Calculated properties

Compound, Case, Method, Remark, Result
gaseous BH(NMe3), name: hydrido(trimethylamine)boron, G0W0@ωB97X-D3(BJ)//ωB97X-D3(BJ), a ground state's spin is unsure, "binding energy of occupied level 7 (counted from the highest, with levels of like energy grouped) 17.2 eV; binding energy of occupied level 8 (counted from the highest, with levels of like energy grouped) 18.4 eV"
gaseous HfCl(OH), name: chloro(hydroxo)hafnium, G0W0@ωB97X-D3(BJ)//ωB97X-D3(BJ), not checked against measurements; the spin-orbit correction may lower a closed shell slightly too much, "binding energy of occupied level 7 (counted from the highest, with levels of like energy grouped) 30.5 eV"
gaseous Ru(CO)4(N2), name: tetracarbonyl(dinitrogen)ruthenium, G0W0@ωB97X-D3(BJ)//ωB97X-D3(BJ), not checked against measurements, "binding energy of occupied level 7 (counted from the highest, with levels of like energy grouped) 17.4 eV; binding energy of occupied level 8 (counted from the highest, with levels of like energy grouped) 18.9 eV; binding energy of occupied level 9 (counted from the highest, with levels of like energy grouped) 19.2 eV; binding energy of occupied level 10 (counted from the highest, with levels of like energy grouped) 20.7 eV; binding energy of occupied level 11 (counted from the highest, with levels of like energy grouped) 34.9 eV; binding energy of occupied level 12 (counted from the highest, with levels of like energy grouped) 35.5 eV"
gaseous NiH(iPr-amd), "name: (N,N'-diisopropylacetamidinato)hydridonickel", G0W0@ωB97X-D3(BJ)//ωB97X-D3(BJ), not checked against measurements, "binding energy of occupied level 7 (counted from the highest, with levels of like energy grouped) 10.6 eV; binding energy of occupied level 8 (counted from the highest, with levels of like energy grouped) 10.6 eV; binding energy of occupied level 9 (counted from the highest, with levels of like energy grouped) 10.8 eV; binding energy of occupied level 10 (counted from the highest, with levels of like energy grouped) 11.2 eV; binding energy of occupied level 11 (counted from the highest, with levels of like energy grouped) 11.4 eV; binding energy of occupied level 12 (counted from the highest, with levels of like energy grouped) 11.7 eV"
gaseous IrOBr3, name: tribromooxoiridium, G0W0@ωB97X-D3(BJ)//ωB97X-D3(BJ), not checked against measurements, "binding energy of occupied level 7 (counted from the highest, with levels of like energy grouped) 14.0 eV; binding energy of occupied level 8 (counted from the highest, with levels of like energy grouped) 15.6 eV; binding energy of occupied level 9 (counted from the highest, with levels of like energy grouped) 16.0 eV; binding energy of occupied level 10 (counted from the highest, with levels of like energy grouped) 24.6 eV; binding energy of occupied level 11 (counted from the highest, with levels of like energy grouped) 30.3 eV"
gaseous BMe2(NC4H8), name: dimethyl(pyrrolidino)borane, G0W0@ωB97X-D3(BJ)//ωB97X-D3(BJ), -, "binding energy of occupied level 7 (counted from the highest, with levels of like energy grouped) 13.3 eV; binding energy of occupied level 8 (counted from the highest, with levels of like energy grouped) 13.6 eV; binding energy of occupied level 9 (counted from the highest, with levels of like energy grouped) 14.0 eV; binding energy of occupied level 10 (counted from the highest, with levels of like energy grouped) 14.4 eV; binding energy of occupied level 11 (counted from the highest, with levels of like energy grouped) 14.8 eV; binding energy of occupied level 12 (counted from the highest, with levels of like energy grouped) 16.7 eV"
gaseous Ru(dmbd)(CO), "name: carbonyl(2,3-dimethylbutadiene)ruthenium", G0W0@ωB97X-D3(BJ)//ωB97X-D3(BJ), not checked against measurements, "binding energy of occupied level 7 (counted from the highest, with levels of like energy grouped) 12.5 eV; binding energy of occupied level 8 (counted from the highest, with levels of like energy grouped) 12.8 eV; binding energy of occupied level 9 (counted from the highest, with levels of like energy grouped) 13.2 eV; binding energy of occupied level 10 (counted from the highest, with levels of like energy grouped) 13.8 eV; binding energy of occupied level 11 (counted from the highest, with levels of like energy grouped) 14.4 eV; binding energy of occupied level 12 (counted from the highest, with levels of like energy grouped) 14.5 eV"
gaseous SH(OiPr), name: hydrido(isopropoxo)sulfur, G0W0@ωB97X-D3(BJ)//ωB97X-D3(BJ), -, "binding energy of occupied level 7 (counted from the highest, with levels of like energy grouped) 14.2 eV; binding energy of occupied level 8 (counted from the highest, with levels of like energy grouped) 14.7 eV; binding energy of occupied level 9 (counted from the highest, with levels of like energy grouped) 15.4 eV; binding energy of occupied level 10 (counted from the highest, with levels of like energy grouped) 15.9 eV; binding energy of occupied level 11 (counted from the highest, with levels of like energy grouped) 17.3 eV; binding energy of occupied level 12 (counted from the highest, with levels of like energy grouped) 19.6 eV"
gaseous NbO(OMe)2, name: dimethoxooxoniobium, G0W0@ωB97X-D3(BJ)//ωB97X-D3(BJ), not checked against measurements, "binding energy of occupied level 7 (counted from the highest, with levels of like energy grouped) 15.6 eV; binding energy of occupied level 8 (counted from the highest, with levels of like energy grouped) 15.6 eV; binding energy of occupied level 9 (counted from the highest, with levels of like energy grouped) 15.8 eV; binding energy of occupied level 10 (counted from the highest, with levels of like energy grouped) 15.9 eV; binding energy of occupied level 11 (counted from the highest, with levels of like energy grouped) 16.1 eV; binding energy of occupied level 12 (counted from the highest, with levels of like energy grouped) 22.3 eV"
gaseous SiMe2(SMe), name: (methanethiolato)dimethylsilicon, G0W0@ωB97X-D3(BJ)//ωB97X-D3(BJ), not checked against measurements, "binding energy of occupied level 7 (counted from the highest, with levels of like energy grouped) 12.6 eV; binding energy of occupied level 8 (counted from the highest, with levels of like energy grouped) 14.0 eV; binding energy of occupied level 9 (counted from the highest, with levels of like energy grouped) 14.5 eV; binding energy of occupied level 10 (counted from the highest, with levels of like energy grouped) 14.9 eV; binding energy of occupied level 11 (counted from the highest, with levels of like energy grouped) 15.6 eV; binding energy of occupied level 12 (counted from the highest, with levels of like energy grouped) 15.9 eV"
gaseous IrO2Br2, name: dibromodioxoiridium, G0W0@ωB97X-D3(BJ)//ωB97X-D3(BJ), not checked against measurements, "binding energy of occupied level 7 (counted from the highest, with levels of like energy grouped) 11.7 eV; binding energy of occupied level 8 (counted from the highest, with levels of like energy grouped) 11.8 eV; binding energy of occupied level 9 (counted from the highest, with levels of like energy grouped) 12.3 eV; binding energy of occupied level 10 (counted from the highest, with levels of like energy grouped) 12.7 eV; binding energy of occupied level 11 (counted from the highest, with levels of like energy grouped) 12.8 eV; binding energy of occupied level 12 (counted from the highest, with levels of like energy grouped) 13.0 eV"
gaseous CoCp(thf), name: (cyclopentadienyl)(tetrahydrofuran)cobalt, G0W0@ωB97X-D3(BJ)//ωB97X-D3(BJ), not checked against measurements, "binding energy of occupied level 7 (counted from the highest, with levels of like energy grouped) 9.0 eV; binding energy of occupied level 8 (counted from the highest, with levels of like energy grouped) 9.1 eV; binding energy of occupied level 9 (counted from the highest, with levels of like energy grouped) 11.2 eV; binding energy of occupied level 10 (counted from the highest, with levels of like energy grouped) 11.2 eV; binding energy of occupied level 11 (counted from the highest, with levels of like energy grouped) 12.0 eV; binding energy of occupied level 12 (counted from the highest, with levels of like energy grouped) 12.5 eV"